Computed values

With r²SCAN, we obtain for monoclinic Au-In-Sn compound Au<sub>9</sub>InSn<sub>2</sub> in No. 3 an a of 5.713 Å, a cell length b of 5.196 Å, a cell length c of 7.662 Å, a volumetric mass density of 15.56 g/cm^3, a ⟨d<sub>NN</sub>⟩ of 2.873 Å and a conventional unit cell angle β of 94.36 degrees.

Calculations on hexagonal indium vanadium nitride (In<sub>3</sub>V<sub>3</sub>N<sub>8</sub>) in No. 174 with r²SCAN yield a formation energy from the elements of -0.38 eV/atom.